yavapaiite-type BaHfP2O8, As_O center (site 3 of 3), 1 in every 32 substituted by HSE06 => length of lattice vector a 8.719 Å, cell parameter along the b axis 5.346 Å, c-axis length 8.044 Å, mean nearest-neighbor distance dNN of the dopant site 2.221 Å, relative change in volume per atom 3.427 %
Sn3Si5 (Fmm2), P_Si center (site 3 of 3), 1 in every 20 substituted by r2SCAN => length of lattice vector a 8.261 Å, cell parameter along the b axis 8.312 Å, c-axis length 11.65 Å, ⟨d⟩ from the doped site to its 4 NNs 2.474 Å, relative change in volume per atom -0.319 %